Computed values

Within r2SCAN+rVV10, the reaction N-H* + MoCl5 → N-MoCl4* + HCl at a full inhibitor layer of HCOOH (bound by HCOOH + NH2* → CHO2* + NH3; 4.3 per nm²), less one molecule per cell, on amorphous Si3N4, surface groups: 4.3 NH2/nm² + 4.3 NH/nm² (A = 1.16 nm² per cell) (remark: one patch of a glass that a learned potential made; the slab has a lower form) is found to have a net Bader charge of the reacting N atom at the TS of -1.88 e, a net Bader charge of the reacting H atom at the TS of 0.41 e, a net Bader charge of the reacting Mo atom at the TS of 2.08 e and a net Bader charge of the reacting Cl atom at the TS of -0.49 e.
Within r2SCAN+rVV10, the reaction [C6H5N]H* + MoO2Cl2 → [C6H5N]MoO2Cl* + HCl at a full inhibitor layer of aniline (bound by aniline + OH* → C6H6N* + H2O; 3.4 per nm²) on amorphous SiO2 film surface with an areal OH density of 4.1/nm² (A = 1.45 nm² per cell) (remark: one patch of a glass that a learned potential made; the slab has a lower form) is found to have a net Bader charge of the reacting N atom at the TS of -1.64 e, a net Bader charge of the reacting H atom at the TS of 0.41 e, a net Bader charge of the reacting Mo atom at the TS of 2.50 e and a net Bader charge of the reacting Cl atom at the TS of -0.49 e.
The reaction GaCH3(g) + H* → GaH(CH3)* (insertion in a surface bond) at a surface N atom on H-covered GaN(000-1) (H on three top atoms in four, 1.05 nm² cell) was studied in r2SCAN+rVV10, where its net Bader charge of the reacting N atom at the saddle point equals -1.55 e, its net Bader charge of the reacting H atom at the saddle point equals 0.01 e and its net Bader charge of the reacting Ga atom at the saddle point equals 0.90 e.
The reaction [C4H12NSi]* + Mo(C6H6)2 → [C4H12NSi]Mo(C6H6)* + C6H6 at a full inhibitor layer of bis(dimethylamino)dimethylsilane (bound by SiMe2(NMe2)2 + H* → SiC4H12N* + C2H7N; 1.8 per nm²), less one molecule per cell, on amorphous Al2O3 with 7.2 OH per nm² (1.11 nm² cell) was studied in r2SCAN+rVV10 (remark: an unconfirmed saddle; one patch of a glass that a learned potential made; the slab has a lower form), where its net Bader charge of the reacting N atom at the TS equals -1.42 e and its net Bader charge of the reacting Mo atom at the TS equals 1.22 e.